r2SCAN run on SrAlSiH (P3m1) finished: total magnetic moment per atom = 0.00 μB per atom
r2SCAN run on MgIn2F4 (I4/mmm) finished: total magnetic moment per atom = 0.00 μB per atom
r2SCAN+rVV10 run on Na4WMo3O14 (Cmc21) finished: total magnetic moment per atom = 0.00 μB per atom
r2SCAN+rVV10 run on H2O (Ibam) finished: total magnetic moment per atom = 0.00 μB per atom
PBEsol run on Ca2N (P-3m1) finished: total magnetic moment per atom = 0.00 μB per atom
r2SCAN+rVV10 run on Ni3TlIn2 (P6/mmm) finished: total magnetic moment per atom = 0.00 μB per atom
r2SCAN run on K2NbO3(OH) (Pc) finished: total magnetic moment per atom = 0.00 μB per atom
r2SCAN+rVV10 run on Li3Ca2Cl7 (P-1) finished: total magnetic moment per atom = 0.00 μB per atom
r2SCAN run on ZrVSb (P-3m1) finished: total magnetic moment per atom = 0.00 μB per atom
r2SCAN+rVV10 run on CsBr2Cl (Pmma) finished: total magnetic moment per atom = 0.00 μB per atom
r2SCAN+rVV10 run on Sr(SeCN)2 (C2/c) finished: total magnetic moment per atom = 0.00 μB per atom
r2SCAN+rVV10 run on Cs2NbO3F (Cm) finished: total magnetic moment per atom = 0.00 μB per atom